wurtzite gallium nitride, Fe interstitial defect ($\mathrm{Fe_{i}}$), charge +1, spin 3/2, about C3v symmetry, nucleus: Ga with 4 N at 1.94 to 1.97 Å, 4.06 Å from the atom with the most spin, mean of 3 alike
functional: PBEsol on HSE06 geometries
remark: the isotropic part lacks core polarization
A$_{iso}$(⁶⁹Ga): 13.9 MHz
Ga-69 dipolar hyperfine constant A$_{dip}$ (A∥ = A$_{iso}$ + 2A_dip): 1.12 MHz

beta-Ga2O3 (C2/m), N on O's site next to a vacancy of O, charge +2, spin 1/2, on the O site with 4 Ga at a mean 2.01 Å and the O site with 3 Ga at a mean 1.87 Å, about C1 symmetry, nucleus: Ga with 4 O at 1.85 to 2.08 Å and 1 N at 1.93 Å, 1.93 Å from the atom with the most spin
functional: PBEsol on HSE06 geometries
remark: the isotropic part lacks core polarization
A$_{iso}$(⁶⁹Ga): -116 MHz
Ga-69 dipolar hyperfine constant A$_{dip}$ (A∥ = A$_{iso}$ + 2A_dip): 3.57 MHz